Computed values

formula  space group  theory  remark  result
tetragonal ZrPt$_{8}$Be$_{4}$ (110) surface  I4/mmm, no. 139  r²SCAN  -  work function φ 4.84 eV
LiGdGe₃₀Te₂₄Se₈  Cm  r2SCAN+rVV10  the magnetic order is undecided  magnetic energy difference ΔE = E$_{other}$ − E$_{FM}$ (lowest-energy other order) 0.0 meV per magnetic atom
hexagonal ordered WSe$_{0.5}$S$_{1.5}$  P6$_{3}$/mmc, no. 194  r²SCAN  -  ΔE$_{f}$ -0.83 eV atom⁻¹
RbY2ZrO2N2  R-3m  r2SCAN+rVV10  -  volume per atom 14.8 Å3/atom